First-principles data

Crystal; Symmetry; Theory; VB1–VB2 splitting [eV]
Bi1 Ga1 Se5 Sr2; Cmc2₁; r2SCAN+rVV10; 0.16
C₁₀H₁₀N₄O; P1̄; r2SCAN+rVV10; 0.15
hexagonal TbInO₃; P6₃cm; r2SCAN; 0.00
C₄H₁₂N₄O₆; C2/c; r2SCAN+rVV10; 0.00
In2 Na2 Se6 Sn1; C2/m; r2SCAN+rVV10; 0.02
Ca3 P6 Sm2 U1; C2/m; r2SCAN; 0.19
CsK2AgO2; I4/mmm; r2SCAN+rVV10; 0.00
Cs1 Li4 Rb1 Sb2; Pmm2; r2SCAN+rVV10; 0.30